DFT results

- intermetallic Sc3ZrRu2 (P4/mmm): r²SCAN electrons per atom (filled shells, Sc 3d) 1.8, band centre from the Fermi level (filled shells, Sc 3d) -1.75 eV, electrons per atom (filled shells, Zr 4d) 3.2, band centre from the Fermi level (filled shells, Zr 4d) -0.96 eV, electrons per atom (filled shells, Ru 4d) 7.6, band centre from the Fermi level (filled shells, Ru 4d) -1.90 eV
- cesium rubidium potassium fluoride Cs3RbK2F6 (C2/m): r²SCAN electrons per atom (filled shells, Cs 5p) 5.9, band centre from the valence band top (filled shells, Cs 5p) -5.32 eV, electrons per atom (filled shells, Rb 4p) 6.0, band centre from the valence band top (filled shells, Rb 4p) -7.43 eV, electrons per atom (filled shells, K 3p) 6.0, band centre from the valence band top (filled shells, K 3p) -10.03 eV
- thallium silver ruthenium fluoride TlAgRuF6 (C2): r²SCAN electrons per atom (filled shells, Ru 4d) 5.6, band centre from the valence band top (filled shells, Ru 4d) -4.03 eV, electrons per atom (filled shells, F 2p) 5.6, band centre from the valence band top (filled shells, F 2p) -4.97 eV
- Tl5SbSe4 (C2/m): r2SCAN+rVV10 electrons per atom (filled shells, Tl 6s) 1.7, band centre from the valence band top (filled shells, Tl 6s) -5.24 eV, electrons per atom (filled shells, Tl 6p) 1.2, electrons per atom (filled shells, Sb 5s) 1.9, band centre from the valence band top (filled shells, Sb 5s) -8.20 eV, electrons per atom (filled shells, Sb 5p) 2.4